monoclinic SnAs₂O₄ (P2₁/c); r2SCAN meta-GGA; electron effective mass 1.20 mₑ
Ra2AtBrF2 (P4mm); r2SCAN+rVV10; mean atomic volume 30.2 A^3/atom
hexagonal KAs₄O₆I (P6/mmm); r2SCAN+rVV10; shear elastic modulus 21.1 GPa; Young's modulus 54.6 GPa; Poisson's ratio ν 0.30; density 4.29 g/cm3; K 30.4 GPa; universal anisotropy index A^U 10
LiLaNp2O8 (Cmmm); r2SCAN+U; main component Vzz of the EFG tensor at Li -0.054 ×10²¹ V/m²; EFG asymmetry parameter η at the Li site 0.48; modulus of the lithium nuclear quadrupole coupling e²Qq/h 0.052 MHz; highest Li NQR frequency 0.027 MHz; main component Vzz of the EFG tensor at La 9.63 ×10²¹ V/m²; EFG asymmetry parameter η at the La site 0.37